Crystal  Symmetry  Theory  Result
theta-CuGa2  P4/mmm  r2SCAN meta-GGA  theoretical density 7.40 g cm⁻³; energy relative to competing phases 20 meV/atom; atomisation energy per atom 3.27 eV/atom; DOS at the Fermi level 0.23 per eV per atom
V3Co20B6  Fm-3m  r2SCAN meta-GGA  theoretical density 8.30 g cm⁻³; energy relative to competing phases 66 meV/atom; atomisation energy per atom 5.21 eV/atom; DOS at the Fermi level 0.79 per eV per atom
LiSr2O2Cl  R-3m  r2SCAN meta-GGA  theoretical density 3.29 g cm⁻³; energy relative to competing phases 92 meV/atom; atomisation energy per atom 4.65 eV/atom
ScIr2Al  Fm-3m  r2SCAN meta-GGA  theoretical density 12.72 g cm⁻³; atomisation energy per atom 6.56 eV/atom; DOS at the Fermi level 0.055 per eV per atom